Simulation summary

bare amorphous HfO2, reaction Mo(PhEt)2 → Mo(PhEt)* + PhEt (Mo(PhEt)2 = bis(ethylbenzene)molybdenum), 1.19 nm² cell by HSE06-D3(BJ)//r²SCAN+rVV10 (remark: r2SCAN+rVV10 missed its lab check on barriers; a higher saddle may lie on the way; a lower path may exist; an unconfirmed saddle; crowded by its periodic images; one patch of a glass that a learned potential made) → activation barrier relative to the adsorbed state 1.96 eV
bare Ru(0001) surface, reaction [C4H9Si]H* + Ru(EtCp)2 → [C4H9Si]Ru(EtCp)* + EtCpH (Ru(EtCp)2 = bis(ethylcyclopentadienyl)ruthenium) at a full inhibitor layer of butylsilane (bound by SiH3(nBu) → SiC4H10* + H2; 6.3 per nm²), less one molecule per cell,, 1.57 nm² periodic slab model by rev-vdW-DF2//r²SCAN+rVV10 (remark: not checked against measurements; from a constrained structure, not a true saddle; the reference layer relaxed to a lower form) → apparent activation energy relative to the separated reactants 8.34 eV, activation barrier relative to the adsorbed state 8.93 eV
bare TiN(100), reaction MoO2Cl2 → MoO2Cl* + Cl* at a full inhibitor layer of isopropanol (bound by iPrOH → C3H7O* + ½ H2; 5.0 per nm²), 1.78 nm² cell by optB88-vdW//r²SCAN+rVV10 (remark: not checked against measurements) → E(adsorbed products) − E(separated reactants) -0.55 eV
bare Cu(111), reaction Mn(iPr-amd)2 → Mn(iPr-amd)* + iPr-amd* (Mn(iPr-amd)2 = bis(N,N'-diisopropylacetamidinato)manganese), 1.48 nm² cell, gas at 10 Pa by transition-state theory on optB88-vdW//r²SCAN+rVV10 (remark: r2SCAN+rVV10 missed its lab check on sticking probabilities; crowded by its periodic images; from a constrained structure, not a true saddle; the adsorbed molecule has a nearly broken bond; with estimated vibrations) → log10(k/s⁻¹) from the adsorbed state at 250 °C 12.8, log10 of the one-way (forward) rate per site in s⁻¹ at 250 °C, with no reverse reaction 4.1
methylated amorphous SiO<sub>2</sub> with 2.8 × 10¹⁴ Si-CH<sub>3</sub>/cm² and 1.4 × 10¹⁴ OH/cm² (SiOCH model), reaction O-[C3H9Si]* + SiH(NMe2)3 → O-SiH(NMe2)2* + [C3H9Si]NMe2 (SiH(NMe2)3 = tris(dimethylamino)silane) at a full inhibitor layer of (dimethylamino)trimethylsilane (bound by SiMe3(NMe2) + H* → SiC3H9* + C2H7N; 0.7 per nm²), 1.45 nm² supercell, gas pressure 10 Pa by transition-state theory on rev-vdW-DF2//r²SCAN+rVV10 (remark: not checked against measurements; from a constrained structure, not a true saddle; one patch of a glass that a learned potential made; the slab may have a lower form; with estimated vibrations) → activation energy of the reaction from the adsorbed state, from the local Arrhenius slope at 250 °C 1.97 eV, log10(k/s⁻¹) from the adsorbed state at 250 °C -7.9, log10 of the reverse rate constant in s⁻¹ at 250 °C -2.5, log10 of the reaction probability at 250 °C -20.6
bare W(110) surface, reaction SiH3(NSi2H6) → SiH2(NSi2H6)* + H* at a full inhibitor layer of aniline (bound by aniline → C6H6N* + ½ H2; 2.7 per nm²), 1.48 nm² supercell, gas pressure 10 Pa by transition-state theory on optB88-vdW//r²SCAN+rVV10 (remark: not checked against measurements; from a constrained structure, not a true saddle; the inhibitors move aside, over an unknown barrier; the rate leaves out the wait in a deeper state, so may be far too fast; the top may be a constrained point on the way into the layer; with estimated vibrations) → common logarithm of the net per-site reaction rate in s⁻¹ at 150 °C, competition from other reactions ignored 3.9, common logarithm of the net per-site reaction rate in s⁻¹ at 250 °C, competition from other reactions ignored 3.3, common logarithm of the net per-site reaction rate in s⁻¹ at 350 °C, competition from other reactions ignored 2.8
bare Pt(111) surface, reaction Ru(acac)2(CO)2 → C12H13O6Ru* + H* (by C-H scission; Ru(acac)2(CO)2 = bis(acetylacetonato)dicarbonylruthenium), 1.67 nm² periodic slab model by RPBE//r²SCAN+rVV10 (remark: not checked against measurements; its electronic state is in doubt) → E(adsorbed products) − E(separated reactants) 0.96 eV